First-principles data

crystal & symmetry & method & remark & energy of mixing ΔE$_{mix}$ (reference states: PbSnTe$_2$ and PbSnSe$_2$, both in space group P-3m1) [meV atom⁻¹] \\
\hline
Pb$_3$Sn$_3$Te$_2$Se$_4$ & Cm, monoclinic & SG4 & doubtful: it includes the strain energy of another functional's geometry & 15.72 \\